Calculated properties

Compound & Space group & Case & Functional & Remark & Result \\
\hline
α-Sn & Fd-3m & - & r2SCAN & - & density of states within about 0.2 eV of the Fermi level 0.031 states/eV per atom \\
KSnFI2 & P21/m & +1.5% biaxial strain in the (001) plane & GW (G0W0@r2SCAN) & - & computed band gap 3.97 eV \\
Ga2AlBAs4 & P3m1 & on the lattice of Ga2AlBP4 & HSE06 & - & computed smallest direct gap 0.907 eV \\
LiSr$_{2}$CuAs$_{2}$ & P-6m2, hexagonal & - & vdW-DF-C09 & doubtful: it includes the strain energy of another functional's geometry & energy of formation -0.97 eV per atom \\